r2SCAN meta-GGA gives a Zn atom (bonded to 4 O; 2.34 Å from the defect) at interstitial H (charge +1; as a hydroxyl; nearest metals Zn at 2.3 Å, Zn at 2.4 Å, In at 2.5 Å, Zn at 2.5 Å and Zn at 2.6 Å) in amorphous In-Zn oxide (In:Zn = 1:2) (remark: not checked against measurements; a learned potential made the glass; without the cell's charged background, about 0.2 eV higher per unit of positive charge; with the core hole its sign may differ) an initial-state Zn 1s core-level shift (CLS) from the mean Zn binding energy in the defect-free film of -0.11 eV and a Zn 1s BE shift (initial state only, same atom, defective minus pristine) of 0.17 eV. r2SCAN meta-GGA predicts that a Zn atom (bonded to 5 O; 3.39 Å from the defect) at an O vacancy holding one H (charge +1; as H on metal; the missing O was bonded to 2 In and 1 Ga; nearest metals In at 2.1 Å, In at 2.3 Å, Ga at 2.7 Å, Zn at 3.0 Å and Ga at 3.2 Å) in amorphous In-Ga-Zn oxide (In:Ga:Zn = 2:1:3) (remark: not checked against measurements; a learned potential made the glass; includes a lasting rearrangement of the glass; without the cell's charged background, about 0.2 eV higher per unit of positive charge; with the core hole its sign may differ) has an initial-state Zn 1s core-level shift (CLS) from the mean Zn binding energy in the defect-free film of -0.51 eV and a Zn 1s BE shift (initial state only, same atom, defective minus pristine) of 0.06 eV.